[r²SCAN] SrMgGa3 (I-4m2, no. 119), (112) surface, Ga termination above SrMgGa: work function = 3.8 eV
[r²SCAN] TiCuGa2 (P4/mmm, no. 123), (001) surface, half a plane of Ga termination above TiCu: work function = 4.2 eV
[r²SCAN] MnSi4P4 (P1), (010) surface, ending in Si over P: work function = 4.7 eV
[r²SCAN] antiperovskite Ce3AlN, (100) surface, Ce2N termination above CeAl: work function = 2.6 eV
[r²SCAN] ScZrIn2 (P4/mmm, no. 123), (001) surface, In termination above Zr: work function = 3.9 eV
[r²SCAN] Th2Tl (I4/mcm, no. 140), (110) surface, half a plane of Th termination above 2 Th: work function = 3.1 eV
[r²SCAN] Fe5CoGe6 (P2/m, no. 10), (010) surface, half a plane of Ge termination above Fe5CoGe2: work function = 4.9 eV
[r²SCAN] CaPdAgGe2 (I-4m2, no. 119), (101) surface, half a plane of Ca termination above Ag: work function = 3.0 eV